Sr2ZnCoO4 (P3121, no. 152) | r2SCAN+U | heat of formation: -2.24 eV/atom
Ag13Au3Te6S2 (R32, no. 155), no spin | r2SCAN+rVV10 | heat of formation: -0.07 eV/atom